crystal & symmetry & theory & result \\
\hline
NaLu5C2O4 & C2/m & DFT (r2SCAN) & ρ$_{calc}$ 10.08 g/cm³; energy above the convex hull of competing phases 11 meV atom⁻¹; atomization energy per atom 6.48 eV/atom \\
UIr & I213 & DFT (r2SCAN) & ρ$_{calc}$ 19.72 g/cm³; energy above the convex hull of competing phases 86 meV atom⁻¹; atomization energy per atom 6.89 eV/atom; DOS(E$_{F}$) 0.77 per eV per atom \\
cubic Ba$_{2}$Pb & Fm$\bar{3}$m & hybrid DFT (HSE06) & computed band gap 0.40 eV \\
NaLi2Sb & Fm-3m & r²SCANh & computed band gap 1.57 eV \\
hexagonal Zr$_{6}$FeIn$_{2}$ & P$\bar{6}$2m & DFT-PBE & enthalpy of formation -0.24 eV/atom \\
ScRe2 & P63/mmc & DFT-PBE & enthalpy of formation -0.34 eV/atom \\
tetragonal Th$_{2}$Mn$_{2}$Ge$_{2}$C & P4$_{2}$/nmc & DFT (r2SCAN) & maximum on-site magnetic moment 3.66 μ_B; magnetisation μ$_{0M}$ 0.00 T; absolute value of the spin polarization at E$_{F}$ 0.0 %; magnetic energy difference ΔE = E$_{other}$ − E$_{FM}$ (lowest-energy other order) -206 meV per magnetic atom \\
hexagonal LuNiP & P6$_{3}$/mmc & DFT (r2SCAN) & volume per atom 15.9 Å³/atom \\